First-principles data

Calculations on Pt on Al's site in wurtzite AlN [P63mc] (charge -1, spin 1, about Cs symmetry, nucleus: Al with 4 N at 1.82 to 1.90 Å, 3.04 Å from the atom with the most spin, mean of 2 alike) with PBEsol on HSE06 geometries (remark: the isotropic part lacks core polarization) yield a ²⁷Al isotropic hyperfine coupling constant of 8.03 MHz and an axial part b of the aluminum-27 hyperfine interaction (A∥ = A_iso + 2b) of 0.58 MHz.